First-principles data

alpha-ThSi2-type LaSi2 (space group I41/amd), +6.75% shear strain between [110] and [001]
functional: DFT (r2SCAN)
average nearest-neighbor distance: 2.587 Å
shortest bond length from Si to its first coordination sphere: 2.333 Å
distance from silicon to the furthest atom in its first coordination sphere: 2.482 Å

scheelite-type NaO4I (space group I4_1/a), +3% (001) biaxial strain, out-of-plane dimension fixed
functional: DFT-PBE
average nearest-neighbor distance: 1.949 Å
shortest bond length from Na to its first coordination sphere: 2.675 Å
distance from sodium to the furthest atom in its first coordination sphere: 2.703 Å